First-principles data

| compound | system | method | remark | electric quadrupole interaction constant C_Q(⁶⁷Zn) [MHz] |
|---|---|---|---|---|
| amorphous InGaZnO4 (cooled at 270 K/ps) | Zn atom (bonded to 3 O; to 4 O without the defect; 1.83 Å from the defect) at an O vacancy (charge 0; the missing O was bonded to 1 In, 1 Ga and 2 Zn; nearest metals Zn at 1.8 Å, Ga at 1.9 Å, In at 2.0 Å, Zn at 2.5 Å and Zn at 3.7 Å) | LAK on r2SCAN geometries | such values missed their lab check; a learned potential made the glass | -19.3 |